DFT results

C18H18SiSn [P-1] by r2SCAN+rVV10 -> average electron effective mass 3.00 m_0